Computed values

[r²SCAN] orthorhombic AgCu₂PS₄ (Pmn2₁), Cd_Ag defect, site fraction 1/4: length of lattice vector a = 7.699 Å, unit cell dimension b = 6.241 Å, unit-cell parameter c = 6.201 Å, ⟨d_NN⟩ (dopant site, 4-fold coordination) = 2.596 Å, change in average atomic volume = 0.825 %
[r²SCAN] monoclinic Ca₂AuAsO₆ (C2/m): volume per atom = 12 A^3/atom
[MACE-MPA-0 (machine-learned potential)] chalcopyrite ZnSnAs₂, Co_Sn defect, site fraction 1/10: substitution energy E_sub = 1.2 eV
[optPBE-vdW] CaBe2Ge2-type TbIr₂Si₂(1 0 0) surface, t_film = 6.1 Å (remark: doubtful: it includes the strain energy of another functional's geometry): surface energy per unit area = 1.7 J/m^2